Formula & Case & Functional & Remark & Result \\
\hline
low quartz (O$_{2}$Si) & Ge on the Si site next to interstitial O, charge +1, spin 1/2, about C1 symmetry, nucleus: O with 1 O at 1.31 Å and 1 Ge at 1.93 Å, part of the defect and with the most spin & PBEsol on HSE06 geometries & the sign means little, as η is near 1 & nuclear quadrupole coupling constant of ¹⁷O -13.3 MHz \\
interstitial H solute at the θ-CuAl$_{2}$ symmetric tilt grain boundary with boundary plane (101) and tilt axis [010] & 4.34 solute atoms per nm² & r²SCAN + Landauer transport & this method missed its lab check on pure metals' clean boundaries; a lower structure of the clean boundary exists & added area-specific resistance vs. the undoped boundary 0.283 fΩ m²; AR 0.953 fΩ m²; electron reflection coefficient R (mean) 48.2 %; specific Landauer conductance (per unit area) 0.5062 ×10¹⁵ S/m² \\
HBr adsorbed on the Si-terminated C54 TiSi$_{2}$(111) surface & - & RPBE//rev-vdW-DF2 & the same calculation in rev-vdW-DF2 missed its lab check & ΔE$_{ads}$ (negative for stable adsorption) 0.04 eV \\
Ga$_{2}$O$_{3}$ in the amorphous phase & Ga atom (with a share of the trapped electrons; neighbours O at 1.87 and 1.94 Å; nearest metal Ga at 2.49 Å; 3.2 Å from the defect) at interstitial H (charge -1; as a hydroxyl; nearest metals Ga at 2.4 Å, Ga at 2.4 Å, Ga at 2.8 Å, Ga at 3.2 Å and Ga at 3.4 Å) & LAK ΔSCF on r²SCAN geometries & not checked against measurements; a learned potential made the glass; metals trap two of the electrons, and in HSE06 such forms are almost never as stable as charge +1; includes a lasting rearrangement of the glass; without the cell's charged background, about 0.2 eV higher per unit of positive charge & XPS chemical shift ΔE$_{b}$ of the Ga 2p level relative to its mean in the defect-free film 0.11 eV \\
Cr-doped tetragonal (P42/nmc) HfO$_{2}$ with Cr on 18.8% of cation sites and compensating vacancies on 4.69% of O sites & stress-free, one quasi-random Hf26Cr6O61 cell & HSE06 & the same calculation in r2SCAN+rVV10 missed its lab check; the tetragonal cell is distorted, and is tetragonal only on average & mean static dielectric constant at fixed strain 22.8; minimum principal static dielectric constant (clamped, constant strain) 18.1; intermediate principal value of the clamped static dielectric tensor 24.8; largest principal static dielectric constant at fixed strain 25.7 \\
unimolecular gas-phase decomposition of FeF(CO) to FeF + CO & - & r²SCAN-D4//ωB97X-D3(BJ) & not checked against measurements; a ground state's spin is unsure & bond strength (BDE, 0 K) 1.86 eV \\
D019 Ir$_{3}$Mo & - & r²SCAN + Boltzmann transport & this method missed its lab check & electrical resistivity due to phonon scattering at 373 K, current along a 19.2 micro-ohm cm; c-axis phonon-limited resistivity at 373 K 18.4 micro-ohm cm; orientationally averaged phonon-limited resistivity at 373 K 18.9 micro-ohm cm \\
La-doped tetragonal (P42/nmc) HfO$_{2}$ with La on 6.25% of cation sites and compensating vacancies on 1.56% of O sites & clamped to the polar phase's (111) plane at -2% biaxial strain, in its own lowest orientation, one quasi-random Hf30La2O63 cell & PBEsol & not checked against measurements; the tetragonal cell is distorted, and is tetragonal only on average & average high-frequency dielectric constant ε$_{∞}$ 5.14 \\
Σ89 (850)[001] symmetric tilt grain boundary in fcc Ir & - & LAK + Landauer transport & the same calculation in r2SCAN missed its lab check & AR 0.531 fΩ m²; electron reflection coefficient R (mean) 51.7 %; specific Landauer conductance (per unit area) 0.9737 ×10¹⁵ S/m² \\
InGaZnO$_{4}$ in the amorphous phase & O atom (bonded to 1 In and 2 Ga; to 2 In and 2 Ga without the defect; 1.95 Å from the defect) at an O vacancy (charge +2; the missing O was bonded to 1 In, 1 Ga and 1 Zn; nearest metals In at 2.1 Å, Ga at 2.3 Å, Zn at 2.4 Å, In at 3.0 Å and In at 3.4 Å) & r2SCAN & such values missed their lab check; a learned potential made the glass & oxygen-17 quadrupolar coupling C_Q 5.09 MHz; asymmetry η$_{Q}$ of the quadrupole coupling tensor 0.23 \\
free-standing Hf$_{0.5}$Zr$_{0.5}$O$_{2}$ slab (parent phase: polar orthorhombic Pca21, orientation: (011), cation layers: 8) & polar axis c, Hf and Zr in alternate planes, with 1 HCl taken up on each face per 37 Å² cell & r²SCAN+rVV10 & not checked against measurements; includes the effect of the field from its faces' net charge; it may have no barrier to the lower form; only metastable & surface excess energy per unit area relative to the parent crystal and gaseous HCl at 0 K, averaged over both sides 1.052 J/m2; relative energy ΔE taking the bulk m-phase (P21/c) and isolated HCl at 0 K as zero 346.4 meV per cation; energy relative to the most stable structure found for this film 55 meV per cation \\
hexafluoroacetylacetone (enol) adsorbed on β-Si3N4(0001) with 6.0 F and 6.0 NH per nm² & coverage 0.67 per nm², intact & r²SCAN+rVV10 & - & shortest N-H···O hydrogen bond length, from surface H to acceptor O 2.24 Å; largest change in C–F bond distance upon adsorption 0.027 Å \\
In-doped ZnO (P63mc, 6.25% of Zn sites substituted, 2.6×10²¹ cm⁻³) & periodic array of neutral dopants, at the undoped r2SCAN lattice, no spin-orbit coupling & LAK on r²SCAN geometries & the same calculation in HSE06 missed its lab check & Moss–Burstein shift from rigid-band filling of the pure host to the same electron concentration 1.965 eV; optical effective mass of the undoped host in the rigid-band approximation at the same electron concentration 0.579 m_0; unscreened ħω_p (undoped host, rigid bands, same electron concentration) 2.51 eV \\
12.5 cat% Al-doped polar orthorhombic HfO$_{2}$ (Pca21) with charge-compensating vacancies on 3.12% of the oxygen sites and dopants sequentially filling neighboring cation layers perpendicular to the c axis & stress-free, Hf28Al4O62 cell & r2SCAN & not checked against measurements; uncertain, as one strain is very soft & isotropic aggregate bulk modulus, (K$_{V}$ + K$_{R}$)/2 174 GPa; Hill-averaged shear modulus 77 GPa \\
short-circuited Au(111)/wurtzite ZnO(0001)/Au(111) capacitor & 8 cation planes thick, fcc Au strained to fit the film, abrupt single-domain model, planes counted from the interface that the polarization points away from & r²SCAN+rVV10 & not checked against measurements; an electrode reconstructed & layer-projected DOS at the Fermi energy, cation layer 1 0.0082 per eV per cation; layer-projected DOS at the Fermi energy, cation layer 2 0.00086 per eV per cation; layer-projected DOS at the Fermi energy, cation layer 3 8.1e-05 per eV per cation; layer-projected DOS at the Fermi energy, cation layer 4 1.1e-05 per eV per cation; layer-projected DOS at the Fermi energy, cation layer 5 3.2e-05 per eV per cation; layer-projected DOS at the Fermi energy, cation layer 6 0.00026 per eV per cation \\
hydroxyl-terminated bixbyite Y$_{2}$O$_{3}$(111) with 3.1 bridging OH groups per square nanometer & band of the bend of OH bonded to three Y (the higher in wavenumber of 2 such; 6 modes per cell), 1.9 nm² cell & r²SCAN+rVV10 & not checked against measurements & infrared intensity I$_{⊥}$ (per cell, field perpendicular to the surface plane) 9.1 km/mol \\